Relaxed structures from a DFT study of one He atom in amorphous La2O3

They can include metastable forms, forms that only their symmetry keeps from distorting, and reference structures, such as a clean host or a free molecule. Many lattices were held, and may come from another functional. Learned potentials proposed many of the starting structures, and made any amorphous part.

A cell of the film with one added He (1 He, 42 La and 63 O atoms), relaxed in r2SCAN+rVV10:
106
Lattice="12.4216 0.4207 0.1847 0.4246 12.3127 0.2423 0.1844 0.2393 12.1427" pbc="T T T"
La 10.795 6.188 0.316
O 8.488 6.263 0.326
O 0.662 5.26 0.38
La 5.252 2.446 0.682
O 3.28 7.581 0.808
La 2.49 11.74 0.948
La 11.631 10.375 1.032
La 1.598 3.118 1.093
O 5.97 6.855 1.384
O 3.224 1.38 1.523
O 10.298 12.48 1.748
O 3.295 4.692 1.856
O 6.381 0.948 2.033
O 11.667 2.868 2.132
La 1.633 6.634 2.169
La 4.806 8.662 2.312
O 0.622 11.317 2.305
O 6.536 4.129 2.384
O 7.454 9.212 2.351
O 10.275 6.116 2.571
La 7.843 6.072 2.714
O 12.52 8.832 2.677
La 8.395 11.473 2.744
O 3.466 10.686 2.902
La 11.101 0.836 3.431
La 4.641 4.945 3.643
La 4.821 12.487 3.649
O 3.01 7.697 3.787
La 7.211 2.421 3.914
O 4.851 2.607 4.067
La 11.057 4.443 4.095
O 0.444 5.571 4.06
La 1.468 9.858 4.112
O 5.869 7.152 4.199
La 10.96 7.906 4.197
O 9.773 9.999 4.167
O 6.766 11.342 4.429
O 8.881 0.65 4.457
O 8.651 4.152 4.693
O 8.822 7.134 4.841
La 7.417 8.986 4.872
O 11.174 2.422 5.17
O 12.595 11.988 5.501
O 1.84 2.815 5.619
La 4.171 7.692 5.832
O 3.891 4.974 5.91
O 12.118 9.065 5.851
O 4.445 12.468 5.888
La 1.385 4.95 6.177
O 2.584 9.453 6.206
O 6.738 2.074 6.312
La 4.111 2.385 6.268
La 10.494 10.853 6.295
La 0.463 1.175 6.415
O 5.595 9.432 6.538
La 9.308 2.303 6.619
O 10.931 5.164 6.576
La 8.467 5.732 6.665
La 7.084 11.985 6.69
O 8.45 9.79 6.946
O 6.232 6.571 7.355
O 2.425 6.647 7.542
La 0.983 8.509 7.596
La 3.885 10.96 7.673
O 9.225 12.533 7.721
O 1.946 0.535 8.1
O 11.202 2.179 8.121
La 4.492 5.531 8.338
O 8.467 3.906 8.359
O 4.42 3.262 8.462
O 1.088 4.017 8.525
La 6.878 8.589 8.537
O 5.761 12.594 8.52
O 11.476 10.378 8.644
La 11.172 4.456 8.822
O 8.966 6.89 8.757
O 2.156 9.799 9.021
La 6.516 2.349 9.126
O 5.116 9.824 9.376
La 10.355 8.533 9.637
La 2.871 1.967 9.89
O 11.909 6.869 9.89
La 1.007 11.574 9.921
La 9.628 11.847 9.892
He 9.511 2.21 10.082
La 1.607 5.57 10.208
O 3.583 6.795 10.197
O 8.196 9.925 10.206
O 7.527 0.734 10.441
La 8.116 5.371 10.47
O 6.549 7.171 10.582
La 5.927 11.643 10.751
O 3.41 11.839 10.835
O 4.931 1.598 10.916
O 6.256 4.144 10.946
La 3.481 9.139 10.947
O 10.46 4.335 11.177
O 2.953 3.916 11.285
O 11.441 12.363 11.284
O 0.959 1.553 11.612
O 1.357 10.23 11.846
La 4.843 5.994 12.036
O 10.483 8.852 11.959
La 11.074 2.159 12.192
La 7.644 8.632 12.219
O 5.407 9.962 12.356
